Calculated properties

formula	method	Wad (unrelaxed) [J m⁻²]	interface distance d [Å]	contact work function [eV]
Ga(010)–monolayer ZrNCl interface	r2SCAN+rVV10	0.200	3.705	4.827